Calculated properties

Compound; Symmetry; Theory; Ratio of absorption cross-section to particle volume for a small sphere suspended in water at wavelengths of 400 to 700 nm [μm²/μm³]; Ratio of absorption cross-section to particle volume for a small sphere suspended in water at wavelengths of 700 to 1350 nm [μm²/μm³]
CoGa4Al; I4/mcm; r2SCAN meta-GGA; 7.0; 2.3